Q: What does HISS+SOC give for triclinic PbZrSrO₅ (space group P1̄)?
A: The calculated E_gap is 3.47 eV.

Task: estimate the r2SCAN result for scheelite WSrO₄ (+1.6% uniaxial strain along [110]).
Answer: lowest zone-center optical phonon frequency (negative if imaginary) 76.51 cm⁻¹, average high-frequency dielectric constant 3.332 and mean long-wavelength refractive index 1.825
Experiment gives unstrained WSrO4 (scheelite, I41/a) a refractive index of 1.8696 (at 546.1 nm, in the basal plane).

Q: What does r2SCAN+rVV10 give for YHfNi (space group P4/nmm)?
A: The cell volume per atom is 21.2 Å³/atom.

Task: estimate the PBEsol result for trigonal LuZnRbBr₆ (space group P312).
Answer: lowest zone-center optical phonon frequency (negative if imaginary) 34.69 cm⁻¹, average high-frequency dielectric constant 3.234, mean long-wavelength refractive index 1.798 and n_e − n_o -0.174